## (11-20)-oriented rhombohedral RbReF6 surface [R-3]
the study of adsorption in HSE06+D4 (starting from r2SCAN's structures) results
H adsorption energy (HSE06+D4): -0.56 eV

## (010)-oriented orthorhombic Rb2CoSe2 surface [Ibam]
the study of adsorption in HSE06+D4 (starting from r2SCAN+rVV10's structures) results
H adsorption energy (HSE06+D4): 1.32 eV

## (100)-oriented monoclinic Sr8Bi8O19 surface [P2_1/m], slab: large
the study of adsorption in HSE06+D4 (starting from r2SCAN's structures) results
H adsorption energy (HSE06+D4): 0.21 eV